Formula, Case, Theory, Remark, Thermochemical threshold at 0 K [eV]
gas-phase dissociative ionization e⁻ + NEt3 → CH3CHN(CH2CH3)2⁺ + H + 2 e⁻, parent molecule: triethylamine, PBE0-D3(BJ)//ωB97X-D3(BJ), -, 8.57
the gas-phase dissociative ionization e⁻ + Ni(EtCp)(OH) → Ni(EtCp) + OH⁺ + 2 e⁻, -, B2GP-PLYP-D3(BJ)//ωB97X-D3(BJ), not checked against measurements, 16.49
gas-phase dissociative ionization e⁻ + InMe2F → InMeF + CH3⁺ + 2 e⁻, -, CCSD(T)//ωB97X-D3(BJ), not checked against measurements, 12.48
gas-phase ion-pair formation e⁻ + ZnCl(hmds) → Zn(hmds)⁺ + Cl⁻ + e⁻, hmds: bis(trimethylsilyl)amido, PBE0-D3(BJ)//ωB97X-D3(BJ), not checked against measurements, 8.29
the gas-phase dissociative ionization e⁻ + BCl(OMe) → B(OMe) + Cl⁺ + 2 e⁻, -, PBE0-D3(BJ)//ωB97X-D3(BJ), not checked against measurements, 16.38
gas-phase dissociative electron attachment e⁻ + Pt(CO)3(NH3) → Pt(CO)2(NH3)⁻ (as loosely held pieces) + CO, -, B2GP-PLYP-D3(BJ)//ωB97X-D3(BJ), not checked against measurements, 0.15
the gas-phase dissociative electron attachment e⁻ + SnH2(NMe2)2 → SnH(NMe2)2⁻ + H, -, B2GP-PLYP-D3(BJ)//ωB97X-D3(BJ), not checked against measurements, 0.86
reaction WO₂F₂(g) + e⁻ → WO₂F⁺(g) + F⁻(g) + e⁻, -, CCSD(T)//ωB97X-D3(BJ), not checked against measurements, 12.39
"e + AlOF₂ → F + AlOF+ + 2e (dissociative ionization, gas phase)", -, r²SCAN-D4//ωB97X-D3(BJ), not checked against measurements, 15.25
gas-phase dissociative electron attachment e⁻ + AlMe2(NEtMe) → AlMe2⁻ + NEtMe, -, CCSD(T)//ωB97X-D3(BJ), not checked against measurements, 3.15
the gas-phase dissociative electron attachment e⁻ + MoF2Cl3 → MoFCl3 + F⁻, -, ωB97M-V//ωB97X-D3(BJ), not checked against measurements, 0.08
gas-phase dissociative electron attachment e⁻ + AlHEt2 → AlEt2 + H⁻, -, B2GP-PLYP-D3(BJ)//ωB97X-D3(BJ), not checked against measurements, 3.00